Cr (I-43m): theory against experiment

Lattice constant a. Calculations give 8.832 Å with DFT (PBE). Measurements give 8.72 Å (gamma-Cr (A12, alpha-Mn type)).

Density. Calculations give 7.269 g/cm³ with DFT (PBE). Experiment gives 7.507 g/cm³ (γ, α-Mn type, 293 K, X-ray density).